When monoclinic ZnPdV$_2$O$_6$ (space group Cm) is calculated with r2SCAN+U, the volume is 11.6 Å3/atom.